Computed values

| Crystal | Space group | Method | Energy of formation [eV/atom] |
|---|---|---|---|
| SrNi5Ge3 | Cmcm, orthorhombic | r2SCAN meta-GGA | -0.4 |
| Ir2Ta9S6 | P-62m, hexagonal | r2SCAN meta-GGA | -0.9 |
| La2Ni9Al16 | Immm, orthorhombic | r2SCAN meta-GGA | -0.6 |
| SrEuNbVO6 | P1, triclinic | r2SCAN+U | -3.2 |
| Na2MgRh2O6 | C2/m, monoclinic | r2SCAN meta-GGA | -1.6 |
| MgPt6Ga8 | R-3, rhombohedral | r2SCAN meta-GGA | -0.7 |
| SrAg4Al9 | I4/mcm, tetragonal | r2SCAN meta-GGA | -0.1 |
| SrIrZn3 | P4/nmm, tetragonal | r2SCAN meta-GGA | -0.4 |